Calculated properties

## silanol-terminated SiO2 (α-cristobalite, (101) face) with 4.9 single ≡Si–OH sites per nm², surface O atom (bonded to Si, and to Al of the adsorbate; 0.3 Å below the adsorbate-free surface's top heavy atom) beside the adsorbed product of the step O-AlMe(OiPr)* + H → O-Al(OiPr)* + CH4 (earlier: AlMe2(OiPr) monomer binds at O-H and loses Me as CH4), adsorbate coverage of 0.61 per nm²
r²SCAN ΔSCF on r²SCAN+rVV10 geometries results
remark: its lab check passed, but had no case like this; the product may have lower forms
O 1s binding energy (referenced to the vacuum level of the adsorbate-free surface, calibrated to one measured line): 536.77 eV
ΔE_B(O 1s) relative to the substrate line: -1.20 eV
initial-state O 1s chemical shift referenced to the substrate signal: -0.96 eV
final-state contribution to the O 1s core-level shift relative to the substrate peak: -0.24 eV

## hydroxylated α-Al2O3(0001) (15.3 bridging OH/nm²), O atom (in C6H17HfN2O; bonded to H and Hf; accepting an H bond from O) of the adsorbed product of the step O-Hf(NEtMe)3* + H2O → O-Hf(NEtMe)2(OH)* + HNEtMe (earlier: Hf(NEtMe)4 binds at O-H and loses NEtMe as HNEtMe), adsorbate coverage of 0.73 per nm²
PBEsol ΔSCF on r²SCAN+rVV10 geometries results
remark: its lab check passed, but had no case like this; the product may have lower forms
O 1s binding energy (referenced to the vacuum level of the adsorbate-free surface, calibrated to one measured line): 535.19 eV
ΔE_B(O 1s) relative to the substrate line: 0.85 eV

## hydroxylated monoclinic HfO2(-111) surface (2.3 terminal OH/nm², 2.3 bridging OH/nm²), surface O atom (bonded to 2 Hf; accepting an H bond from N; 0.7 Å below the adsorbate-free surface's top heavy atom) beside reacted Sn(NMe2)4 (turned into C8H25N4Sn (with H from the slab, on Hf and O)), adsorbate coverage of 0.76 per nm²
r²SCAN ΔSCF on r²SCAN+rVV10 geometries results
remark: its lab check passed, but had no case like this; other products may be lower
O 1s binding energy (referenced to the vacuum level of the adsorbate-free surface, calibrated to one measured line): 534.34 eV
ΔE_B(O 1s) relative to the substrate line: -0.87 eV
initial-state O 1s chemical shift referenced to the substrate signal: -0.86 eV
final-state contribution to the O 1s core-level shift relative to the substrate peak: -0.01 eV